{"compound": "Ba2MgSi2O7 (dibarium magnesium disilicate)", "space_group": "P-42_1m", "method": "rigid-ion Morse (force field)", "volume per atom [Å3/atom]": 15.7}
{"compound": "SrYAgSSe2", "space_group": "Cmcm", "method": "MN15-L", "computed bandgap energy [eV]": 1.82}
{"compound": "Mg2SiGeO6", "space_group": "P1", "method": "HSE06@PBE", "computed largest eigenvalue gap in the neighborhood of the Fermi level [eV]": 2.502, "computed occupied-unoccupied gap [eV]": 2.502}
{"compound": "Ni3Cu7", "space_group": "C2/m", "method": "MACE-MPA-0 (machine-learned potential)", "lowest zone-centre optic mode frequency (negative when imaginary) [cm^-1]": 97.33}
{"compound": "WFePd6", "space_group": "P4/mmm", "method": "DFT-HSE06", "remark": "doubtful: the run may have ended in a false, metastable or unconverged electronic or spin state", "electronic DOS in a window of about ±0.4 eV centered on the Fermi energy [states/eV per atom]": 0.535, "spin polarization P close to the Fermi level [%]": -36.20}
{"compound": "CoPt2Cu", "space_group": "R3m", "system": "(11-20) surface, thickness t = 4.0 Å", "method": "PET-OMat-S (machine-learned potential)", "E_surf [J/m2]": 1.99}
{"compound": "Y2ScIn3Se6", "space_group": "C2/m", "system": "(010) surface, 18.0 Å film", "method": "r2SCAN+rVV10", "computed Eg (direct) [eV]": 1.023}
{"compound": "orthorhombic iridium monosilicide", "system": "(110) surface, thickness t = 7.0 Å", "method": "DFT-PBEsol", "electronic DOS in a window of about ±0.2 eV centered on the Fermi energy [states/eV per atom]": 0.483}
{"compound": "scheelite-type BaWO4", "space_group": "I41/a", "system": "Se substituting for O, 12.5% Se", "method": "DFT-HSE06", "c-axis length [Å]": 13.94, "d_avg (doped site to nearest atom) [Å]": 2.332, "ΔV/V (per-atom volumes) [%]": 17.14}
{"compound": "MgHgSe2", "space_group": "Cm", "method": "PET-MAD-S 1.6 (machine-learned potential)", "formation energy from the elements [eV/atom]": -0.85}
{"compound": "Mg2IrAl3", "space_group": "P6_3/mmc", "system": "Al_Mg⁰ defect, 36-atom simulation cell", "method": "DFT (LDA)", "electronic DOS in a window of about ±0.4 eV centered on the Fermi energy [states/eV per atom]": 0.390}
{"compound": "MgPtIn4", "space_group": "I4/mcm", "system": "(100) surface, 10.3 Å film", "method": "DFT-PBEsol", "E_surf [J/m2]": 0.76}
{"compound": "TmCo2Ge2", "space_group": "I4/mmm", "system": "(100) surface, 3.9 Å film", "method": "SOGGA", "net magnetic moment μ [μB per atom]": 0.46}
{"compound": "Ru2Co3Cu5", "space_group": "P-6m2", "system": "Ag substituting for Cu (site 1 of 3), 20% Ag", "method": "HSEsol", "electronic DOS in a window of about ±0.4 eV centered on the Fermi energy [states/eV per atom]": 0.409, "spin polarization P close to the Fermi level [%]": -26.64, "total magnetic moment per cell [Bohr magnetons]": 8.381, "maximum atom-resolved spin moment [Bohr magnetons]": 2.199}
{"compound": "Mg2NbIn", "space_group": "P4/mmm", "system": "neutral In vacancy, 32-atom cell, from the pure elements", "method": "r2SCAN+SOC", "formation enthalpy [eV]": 2.94}
{"compound": "Ge3Si5C6", "space_group": "Cm", "system": "neutral Ge vacancy (next to 3 C), 42-atom cell, from the pure elements", "method": "DFT (LDA)", "remark": "doubtful: it includes the strain energy of another functional's geometry", "formation enthalpy [eV]": 2.66}
{"compound": "YPt2Ge", "space_group": "Pnma", "system": "(110) surface, thickness t = 7.6 Å", "method": "DFT-r2SCAN", "mean distance to the closest neighbouring atom [Å]": 2.544, "distance between the top and bottom atomic planes of the slab [Å]": 6.648, "minimum atomic pair distance r_min [Å]": 2.415}
{"compound": "WMoS4", "space_group": "Cmm2", "method": "r2SCAN+D3(BJ)", "computed Eg (direct) [eV]": 1.815, "expt.": "Mo0.5W0.5S2 (alloy, P63/mmc): smallest direct gap = 1.86 eV (300 K, A exciton transition energy, exciton binding not added)"}
{"compound": "SrGa2Se2Te2", "space_group": "Cccm", "system": "Cl_Se defect, 1 of 8 replaced", "method": "DFT-HSE06", "remark": "doubtful: it includes the strain energy of another functional's geometry", "substitutional energy [eV]": 0.47}
{"compound": "Ga4P2SbAs", "space_group": "Pm", "method": "DFT-r2SCAN", "volume per atom [Å3/atom]": 22.8}
{"compound": "TiV2Ru", "space_group": "F-43m", "method": "rev-vdW-DF2", "electronic DOS in a window of about ±0.4 eV centered on the Fermi energy [states/eV per atom]": 1.175}
{"compound": "NiIn2Te4", "space_group": "I-4", "method": "DFT-PBEsol", "electronic DOS in a window of about ±0.4 eV centered on the Fermi energy [states/eV per atom]": 0.668}
{"compound": "cubic double perovskite strontium aluminum niobate", "system": "In_Sr defect, 1 of 8 replaced", "method": "AM05", "remark": "doubtful: it includes the strain energy of another functional's geometry", "substitutional energy [eV]": 6.02}
{"compound": "CoCu2Al4", "space_group": "C2/m", "system": "(100) surface, 12.5 Å film", "method": "DFT-HSE06", "WF [eV]": 4.16}